r2SCAN gives an Y3Si5 contact on AlGaN2 (0001) an energy per unit interface area of 0.28 J m-2.

r2SCAN with HSE06 band edges predicts that W replacing Ta (W_Ta) in monoclinic lanthanum tantalate in P21/c has a ZPL energy for hole capture by the 0 charge state of 3.97 eV, a structural relaxation energy after a defect of charge 0 captures a hole of 0.94 eV, an average vibrational quantum for hole capture by a center of charge 0 of 85 meV, a lower limit of the Huang-Rhys parameter for hole capture at q = 0 of 11.0, a classical NMP hole-capture barrier (initial charge state 0) of 2.44 eV and a PL peak position for radiative hole capture by the 0 charge state of 3.03 eV.

r2SCAN+rVV10 gives PbS in P63/mmc a density of states at the Fermi level with spin-orbit coupling of 0.013 per eV per atom.

r2SCAN predicts that Ca3Ge in P21/m has a plasma energy of 0.39 eV, a root-mean-square Fermi velocity of 2.13 ×10⁵ m/s, a ρ0 × λ of 773 ×10⁻¹⁶ Ω m², a ħω_p,min of 0.20 eV, a largest intraband plasma frequency of 0.56 eV and a resistivity scaling figure of merit ρλ for the best axis of 438 ×10⁻¹⁶ Ω m².

r2SCAN+rVV10 predicts that C6O3N6 in P63/m has a C root mean square displacement (1D RMSD) at 298 K of 0.159 Å, an O root mean square displacement (1D RMSD) at 298 K of 0.176 Å and a N root mean square displacement (1D RMSD) at 298 K of 0.187 Å.

r2SCAN+rVV10 gives Ba4AgAl in P4/mmm an Ag quadrupolar asymmetry parameter ηQ of 0.00 and an Al quadrupolar asymmetry parameter ηQ of 0.00.

r2SCAN predicts that amorphous Fe66B18Si16 (remark: a learned potential made the glass) has an elastic modulus (E) of 166.439 GPa.

r2SCAN with HSE06 band edges predicts that a Hf antisite on the Na site (Hf_Na) in NASICON-type NaHf2(AsO4)3 has a ZPL energy for hole capture by the +2 charge state of 3.15 eV.